crystal	space group	theory	bulk modulus [GPa]
W2Mo5	C2/m	GGA-PBE	272
Zn3CdS4	P-43m	GGA-PBEsol	75
Ni3AgIn8	P422	SevenNet-0 (machine-learned potential)	51
CsRbSr2Cl6	Amm2	PET-MAD-S 1.6 (machine-learned potential)	19
Mo2Au	P-3m1	EAM (force field)	207
Y2ScSb3	Immm	MACE-MPA-0 (machine-learned potential)	60
L1₀-ordered AgAu	-	PW91	110
WTiO4	I-4m2	GGA-PBEsol	195
SrCaTi2O6	Fm-3m	DFT-LDA	205
TaNbCo6	P4/mmm	PET-OMat-S (machine-learned potential)	212
Al2GaB3N3P3	P31m	GGA-PBE	161
Co4AlSiO8	F-43m	MACE-MPA-0 (machine-learned potential)	173
TiTa2W3	P2/m	PET-OMAD-S (machine-learned potential)	216
Hf2TiSi3O12	P2	MACE-MPA-0 (machine-learned potential)	64
PdNiInSb	Pmn21	PET-OMat-S (machine-learned potential)	90
Ge3Sn2SiN8	R-3m	PET-OMAD-S (machine-learned potential)	214
Mg2Cu3Ag	R-3m	EAM (force field)	88
TiWO5	Pmn21	MACE-MPA-0 (machine-learned potential)	147
Ti6VW3Si6	P312	PET-MAD-S 1.6 (machine-learned potential)	173
TiSiO4	Cmmm	rigid-ion Morse (force field)	268
In2Ga2AsN3	Fmm2	SevenNet-0 (machine-learned potential)	85
Ga3PAsSb	P3m1	GGA-PBE	57
Cs3KAg4O4	Imm2	MACE-MPA-0 (machine-learned potential)	24
Cd4TeS3	P-43m	Stillinger-Weber (force field)	56